Q: What does r2SCAN give for interstitial O near the interface of orthorhombic Hf0.5Zr0.5O2(100) on amorphous SiO2 (0.4 Å into the orthorhombic Hf0.5Zr0.5O2 from interface 1, bonded to 1 Hf + 2 O at charge +2, bonded to 1 Hf + 1 Si + 1 Zr at charge -2, Fermi level at the VBM of orthorhombic Hf0.5Zr0.5O2, against O2 molecules) (remark: one site in one model; not checked against measurements)?
A: The defect formation energy in charge state +2 is -0.03 eV.

Q: What does r2SCAN molecular dynamics give for the recoil ejection of F from the surface of reconstructed amorphous InGaZnO₄ with OH, plus 0.9 HF per nm² (outward normal impulse on the fluorine atom, bound to 1 surface gallium atom and recessed 0.22 Å from the highest atom, 1.16 nm² simulation cell at 0 K) (remark: not checked against measurements; the fragment may still share charge with the slab where its flight was stopped; a learned potential made the glass)?
A: The estimated final outward KE of ejected F following a recoil of 5.699 eV is 0.00 eV.

Task: estimate the G0W0@ωB97X-D3(BJ)//ωB97X-D3(BJ) result for gaseous GaMe2(NHtBu) (name: (tert-butylamido)dimethylgallium).
Answer: binding energy of occupied level 1, counted from the highest, with levels of like energy grouped 8.5 eV

Q: What does DD-PBE0 on HSE06 geometries give for a B-on-C substitution paired with a vanadium-on-Si substitution in 4H-carborundum (4H polytype, charge -1, spin 1/2, on the quasi-cubic site of C and the quasi-cubic site of Si, about Cs symmetry, nucleus: Si with 4 C at 1.85 to 1.89 Å, 3.1 Å from the atom with the most spin, mean of 2 alike) (remark: a mean over unlike nuclei or directions; sensitive to the k-mesh; the isotropic part lacks core polarization)?
A: The A_iso(²⁹Si) is -30.2 MHz and the anisotropic ²⁹Si hyperfine constant b (A∥ = a + 2b) is -1.67 MHz.

Q: What does a mean-field microkinetic model on rev-vdW-DF2 (worse than guessing on published processes) give for CoCl₂/SiH₂Cl₂ thermal ALD of CoSi₂ (CoCl₂ dosed first) on Co/Si-terminated CoSi₂(110) (doses: 10 Pa for 2 s then 100 Pa for 10 s, with 5 s purges) (remark: this model missed its lab check; growth may be false or begin too cold, as the functionals may put it too far downhill; growth from the precursor alone may be false; some by-products' volatility is assumed; saturation is unsure, as dense layers rebuild the surface; self-limited growth; the amount may depend on the film's assumed reach; growth may be false, as a reactant would probably just condense)?
A: The net Co deposition per ALD cycle at 200 °C is 25 atoms/nm² and the net Si deposition per ALD cycle at 200 °C is 51 atoms/nm².

Q: What does r2SCAN+rVV10 give for a shorted VN/PbZr₀.₅Ti₀.₅O₃/VN ferroelectric capacitor (tetragonal P4mm film, all layers (001)-oriented) (17 cation planes thick, ending in PbO, ordered alloy, rock-salt VN strained to fit the film, abrupt single-domain model) (remark: not checked against measurements; carriers spilled into the film in r2SCAN+rVV10, so barriers and fields reflect a pinned band edge, not the interface)?
A: The electric field in the film perpendicular to the interfaces (positive in the polarisation direction) is 2.2 MV/cm.

Q: What does RPBE on rescaled r2SCAN geometries give for a free-standing 1.08 nm thick (0001) film of Os (P63/mmc) (5 atomic layers, with 7.7 N atoms/nm² adsorbed in an ordered layer on the top face) (remark: not checked against measurements)?
A: The energy of adsorption per nitrogen atom from 1/2 N₂, negative when bound, neglecting zero-point vibrations is -0.40 eV.

Task: estimate the ωB97M-V/SMD//B3LYP-D4 result for the In(OH)₂(H₂O)-PH₂ + Cl₂ reaction in water (In–P bond oxidation, cluster model of InP) (with 3 extra water molecules treated explicitly, 1 mol L⁻¹ etchant, oxidation via a multistep mechanism) (remark: this method missed its lab check; no saddle was found, so a constrained structure stands in for it; includes the metal's uptake of water; the metal may hold too few waters).
Answer: electronic energy of the first transition state relative to the separated reactants (P-Cl forms and Cl-Cl breaks) -68.5 kJ/mol

Task: estimate the DD-r2SCAN result for the C(Si)-Ti(Si) associate in β-trisilicon tetranitride (overall spin moment 1 μB when the defect charge is -1, 0 μB when it is -2, metastable arrangement when it is -1) (remark: the spin is unsure; a lower electronic state was found; such values missed their lab check).
Answer: Franck–Condon relaxation energy in charge state -1 after a vertical transition from charge state -2 1.42 eV, Huang–Rhys factor in charge state -1, starting from the geometry of charge state -2 29, 1D effective phonon energy ħΩ, charge -1, -1/-2 CCD 45 meV, Franck–Condon relaxation energy in charge state -2 after a vertical transition from charge state -1 1.40 eV, Huang–Rhys factor in charge state -2, starting from the geometry of charge state -1 20 and 1D effective phonon energy ħΩ, charge -2, -1/-2 CCD 66 meV

Q: What does PBEsol ΔSCF on r2SCAN+rVV10 geometries give for an N atom (in a molecule with no bond to the surface; bonded to 2 C and Hf; accepting an H bond from O; one of 4 alike) of intact adsorbed Hf(NEt2)4 on (101)-oriented α-cristobalite SiO₂ with a single-silanol surface concentration of 4.9 × 10¹⁴ cm⁻² (θ = 0.61 nm⁻²) (remark: not checked against measurements; at best metastable, as a reacted form is lower)?
A: The N 1s binding energy shift with respect to N bonded to 2 C and Hf in gas-phase tetrakis(diethylamido)hafnium is 0.25 eV.

Task: estimate the r2SCAN result for near-interfacial V_O in an amorphous HfO₂/In₂O₃ bilayer, both layers amorphous (within a-In₂O₃, 3.7 Å beyond interface 1, first shell of 3 In) (remark: one site in one model; one charge is only metastable; the glass itself may hold the carrier; a lower structure may be missing; the same calculation in HSE06 missed its lab check).
Answer: thermodynamic transition level ε(+2/+1) relative to the valence band maximum of amorphous In₂O₃ 1.67 eV and thermodynamic transition level ε(+2/0) relative to the valence band maximum of amorphous In₂O₃ 1.29 eV

Q: What does r2SCAN+rVV10 give for a free-standing (011) film of 8 cation layers cut from polar orthorhombic (Pca21) ZrO2 (polar axis c, with 3 × (O added as a peroxide) on each face per 38 Å² cell) (remark: not checked against measurements; includes the effect of the field from its faces' net charge)?
A: The excess stress per surface in the direction of the 5.27 Å cell edge (positive values tensile) is -2.10 N/m, the excess stress per surface transverse to the 5.27 Å cell edge (positive values tensile) is -1.35 N/m and the unsigned excess shear stress τ per film face along the cell's 5.27 Å side is 0.97 N/m.

Task: estimate the r2SCAN result for In on Ga's site next to a vacancy of Ga in beta-Ga2O3 (C2/m) (charge -3, on the Ga site with 4 O at 1.84 to 1.87 Å, the Ga site with 4 O at 1.84 to 1.87 Å, the Ga site with 4 O at 1.84 to 1.87 Å and the Ga site with 6 O at 1.94 to 2.08 Å).
Answer: average Bader charge of 2 O atoms 1.5 Å from the defect center -1.32 e, Bader effective charge of an individual Ga atom at a distance of 1.5 Å from the defect center 2.00 e, Bader effective charge of an individual Ga atom at a distance of 1.9 Å from the defect center 1.96 e, Bader effective charge of an individual O atom at a distance of 2.1 Å from the defect center -1.32 e, Bader effective charge of an individual O atom at a distance of 2.4 Å from the defect center -1.30 e and Bader effective charge of an individual O atom at a distance of 2.7 Å from the defect center -1.33 e

Task: estimate the LAK on r2SCAN geometries result for an O atom (bonded to 3 In; 3.19 Å from the defect) at interstitial H (charge -1; as H on metal; nearest metals In at 1.7 Å, In at 3.1 Å, In at 3.1 Å, In at 3.2 Å and In at 3.5 Å) in amorphous form of In₂O₃ (remark: such values missed their lab check; a learned potential made the glass; usually not the lowest form at this charge; includes a lasting rearrangement of the glass).
Answer: C_Q(¹⁷O) 3.62 MHz

Q: What does r2SCAN give for an In atom (neighbours O at 2.03, 2.07, 2.08 and 2.13 Å; nearest metal In at 3.08 Å; 2.61 Å from the defect) at an O vacancy (charge +2; the missing O was bonded to 1 In and 3 Zn; nearest metals Zn at 1.9 Å, Zn at 2.4 Å, Zn at 2.4 Å, In at 2.6 Å and Zn at 3.1 Å) in amorphous multicomponent oxide with In, Ga and Zn cations in a mole ratio of 2:1:2 (remark: not checked against measurements; a learned potential made the glass; without the cell's charged background, about 0.2 eV higher per unit of positive charge; with the core hole its sign may differ)?
A: The initial-state indium 1s core-electron binding energy minus its mean value in the film without defects is 1.08 eV and the In 1s BE shift (initial state only, same atom, defective minus pristine) is 0.98 eV.

Q: What does RPBE//r2SCAN+rVV10 give for the removal of one surface atom as GaH3(g) on initially bare GaAs(110), after adsorbing 11.8 H per nm² (1.35 nm² cell) (remark: not checked against measurements; a rebuilt layer, which a real surface needn't reach; an upper bound)?
A: The E_removal (easiest site found, any ligands from the surface) is 1.76 eV.

Q: What does RPBE//r2SCAN+rVV10 give for the reaction O-H* + TiCp(OMe)3 → O-Ti(C5H5)(OMe)2* + MeOH (first ligand exchange) on hydroxylated anatase TiO2(001), with 4.7 terminal OH per nm² (1.28 nm² cell) (remark: not checked against measurements)?
A: The binding energy before reaction (negative if bound) is 1.55 eV, the energy of reaction between isolated reactants and isolated products is 0.19 eV, the reaction energy ΔE, separated reactants → separated products, at the most favorable site found is 0.46 eV, the reaction energy excluding product desorption (separated reactants to adsorbed products) is 0.53 eV and the energy of desorption of the gaseous product is -0.34 eV.

Q: What does r2SCAN on r2SCAN+rVV10 geometries give for a C atom (in C12H31MoN4, which has no bond to the surface; bonded to N and 3 C; one of 2 alike) of reacted Mo(NtBu)2(NMe2)2 (turned into C12H31MoN4 (with H from the slab, with no bond to the surface)) on Ru(0001) fully covered with fcc-site H (θ = 0.63 nm⁻²) (remark: other products may be lower)?
A: The atoms-in-molecules (AIM) charge on C in the ground state is 0.42 e and the difference between the highest and lowest initial-state C 1s shifts of like atoms is 0.33 eV.

Task: estimate the r2SCAN+rVV10//rev-vdW-DF2 result for the reaction Mo(CH2CHCH2)Cp(CO)2* → MoCp(CO)2* + CH2CHCH2* on Mo(321) precovered with 6.6 CO per nm² (1.67 nm² cell) (remark: the same calculation in rev-vdW-DF2 missed its lab check on clean surfaces' barriers; the barrier may be far too high, as the path may not begin at the reactant's lowest pose; the clean surface was searched harder than the layer; the saddle is mainly another motion than the bond's breaking; the clean surface's value is doubtful; it binds differently on the clean surface).
Answer: difference in gas-referenced transition-state energy between the covered and clean surfaces (covered − clean) 2.41 eV

Task: estimate the HSE06 on r2SCAN geometries result for an O atom (bonded to 4 Zn; 3.00 Å from the defect) at interstitial H (charge -1; as H on metal; nearest metals Zn at 1.6 Å, Zn at 2.4 Å, Zn at 2.4 Å, Zn at 2.7 Å and Zn at 3.2 Å) in amorphous In-Zn oxide (In:Zn = 1:3) (remark: such values missed their lab check; a learned potential made the glass; usually not the lowest form at this charge; includes a lasting rearrangement of the glass).
Answer: C_Q(¹⁷O) -1.25 MHz

Task: estimate the r2SCAN result for interstitial P in TaSi2 (P6222) (under 1 bar of P2, if no compound forms) (remark: not checked against measurements).
Answer: log10 of the phosphorus solubility (atoms per host atom) at 100 °C -48.4, log10 of the phosphorus solubility (atoms per host atom) at 400 °C -29.2 and log10 of the phosphorus solubility (atoms per host atom) at 800 °C -20.2

Q: What does r2SCAN molecular dynamics give for the recoil ejection of SiF from the surface of F-modified Cl-Si(111) (originally one Cl on each top Si, 5.2 F/nm² in place of Cl) (1.15 nm² cell, 0 K, one simulation of a 7.684 eV kick along the outward normal to the whole SiF unit, which is anchored by 3 Si-Si bonds and whose Si sits 2.06 Å below the top atom)?
A: The maximum slab-atom displacement d_max as the SiF clears the surface is 0.40 Å.

Task: estimate the r2SCAN molecular dynamics result for the recoil ejection of HfF from the surface of rearranged form of amorphous HfO2 with F, then modified (O replaced by 2 F: 3.3 per nm²) (centre-of-mass kick of 15.31 eV on HfF along the outward normal, anchored by 1 Hf-O and 5 Hf-F bonds, Hf 2.21 Å under the highest atom, 1.19 nm² cell, 0 K, one trajectory, fragment defined as the kicked atoms plus attached ligands, excluding any that came off) (remark: may be off, as the trajectory didn't conserve energy well; a learned potential made the glass).
Answer: kinetic energy of the leaving fragment in the normal direction, t = 14.71 fs 13.64 eV, kinetic energy of the leaving fragment in the normal direction, t = 27.47 fs 11.13 eV, kinetic energy of the leaving fragment in the normal direction, t = 46.53 fs 7.47 eV, kinetic energy of the leaving fragment in the normal direction, t = 65.2 fs 5.61 eV, kinetic energy of the leaving fragment in the normal direction, t = 88.45 fs 4.05 eV and kinetic energy of the leaving fragment in the normal direction, t = 114.45 fs 3.18 eV

Task: estimate the PBEsol result for the Bi(Ge)-Hᵢ associate in diamond-cubic germanium (at the measured lattice, charge 0, C3v symmetry, local vibrational mode: the highest of 2, mainly a stretch of Ge-H) (remark: the cell may be too small).
Answer: ω_harm (64-site cell, 1 k-point) 1674 cm^-1

Task: estimate the PBEsol on HSE06+D3(BJ) geometries result for an S vacancy (charge +1; spin moment 1 μB; 1.5 Å into the monolayer MoS2 from the interface; nearest its centre are S at 1.0 Å, Mo at 2.3 Å and S at 2.3 Å) in a stack of a-SiO₂-coated MoS₂ monolayer (remark: atoms' shifts narrowly missed their lab check; one small model of the interface; includes a wider rearrangement of the stack; atoms move off their sites).
Answer: initial-state Mo 3d binding energy shift due to the defect, for a single atom 3.2 Å from the defect centre 0.30 eV, initial-state Mo 3d binding energy shift due to the defect, for a single atom 3.3 Å from the defect centre 0.34 eV, initial-state S 2p binding energy shift due to the defect, for a single atom 3.4 Å from the defect centre 0.37 eV, mean initial-state S 2p core-level shift (CLS) in binding energy due to the defect for 2 atoms at 4.0 Å from its centre 0.36 eV, mean initial-state S 2p core-level shift (CLS) in binding energy due to the defect for 2 atoms at 4.1 Å from its centre 0.39 eV and defect-induced chemical shift of the molybdenum 3d binding energy (initial state, one atom, lower-valued of 2 environments at 4.4 Å from the defect centre) 0.22 eV

Task: estimate the optB88-vdW//rev-vdW-DF2 result for IrF₆ on O/Ir(211) at an O precoverage of 7.3 atoms/nm² (periodic surface cell of 1.09 square nanometres) (remark: the same calculation in rev-vdW-DF2 missed its lab check on clean surfaces; the layer rearranges into a higher form than its reference, and a lower one may exist).
Answer: adsorption energy (negative values indicate binding) -1.75 eV

Q: What does HISS give for a Ge dangling bond (backed by three O) near the interface of GeO2 on Ge(111) (5.9 Å into the amorphous GeO2 from interface 2, Fermi level at the VBM of Ge, against H2 molecules) (remark: one site in one model; its depth differs with its charge; not checked against measurements)?
A: The E^f (q = +1), H-passivated site as reference is 1.02 eV.

Task: estimate the HSE06 result for Hf on Al's site next to La on Al's site in alpha-Al2O3 (R-3c) (in its lowest form at each charge) (remark: not checked against measurements).
Answer: relaxation volume ΔV_rel of the +1 charge state, Fermi energy at the valence band edge 28.4 Å³, relaxation volume in charge state +1 with the Fermi level at the conduction band minimum 36.6 Å³, strain derivative of the defect formation energy, dE_f/dε, for biaxial tension in the (001) plane, q = +1, EF at the VBM -812 meV/% and slope of defect formation energy vs. tensile strain, uniaxial stress along [100], charge +1, Fermi level at the valence band edge -284 meV/%

Task: estimate the harmonic transition-state theory on RPBE//rev-vdW-DF2 result for the reaction Ru(chd)(CO)* → Ru(CO)* + chd* on Al/Ru-terminated RuAl(110) (chd: 1,3-cyclohexadiene) (remark: the saddle has no imaginary mode on a rigid slab; close to its periodic image, so may depend on the cell's size; DFT didn't follow the whole path).
Answer: 200 °C forward rate constant, log10(k/s⁻¹) -2.9, 300 °C forward rate constant, log10(k/s⁻¹) -0.3, 400 °C forward rate constant, log10(k/s⁻¹) 1.5 and log₁₀(k_−1/s⁻¹), reverse step, per site with θ = 1 for each reacting adsorbate, T = 300 °C 6.8

Q: What does ωB97X-D3(BJ) give for the gas-phase silylation MoOCl3 + Si2Cl6 → MoO(SiCl3)Cl2 + SiCl4?
A: The molar activation entropy from infinitely separated reactants along the doublet reaction path at 1 bar and 298 K is -214.7 J/(mol K) and the ZPE correction to the doublet barrier height measured from the isolated reactants is 3.6 kJ mol⁻¹.

Q: What does r2SCAN+rVV10 on r2SCAN geometries give for one excess Ga atom in amorphous Si-rich silicon nitride (SiN) hydrogenated to 13 at.% H (q = 0, ensemble mean over amorphous models, lowest-energy site in each) (remark: not checked against measurements; the glass is a bond-switching model)?
A: The formation energy in the Ga-rich limit (bulk Ga reference) is 1.63 eV and the solution energy relative to a free gallium atom is -1.40 eV.

Q: What does LAK on r2SCAN geometries give for a Ga atom (neighbours O at 1.84, 1.84, 1.85 and 1.95 Å; H at 1.96 Å; nearest metal Zn at 2.84 Å; 1.96 Å from the defect) at an O vacancy with one H 2.5 Å away (charge 0; as H on metal; the missing O was bonded to 1 Ga and 2 Zn; the metals nearest to the vacant site are Ga at 1.6 Å, Zn at 1.7 Å, Zn at 2.3 Å, Ga at 3.2 Å and Ga at 3.4 Å) in a-GaZnO (Ga:Zn = 1:1) (remark: a learned potential made the glass; this form is never the stable one in HSE06)?
A: The s-projected atomic spin population (PAW sphere) is -0.001 electrons, the p-orbital spin population in the atom's PAW sphere is 0.001 electrons and the d-projected spin population within the atomic PAW sphere is 0.003 electrons.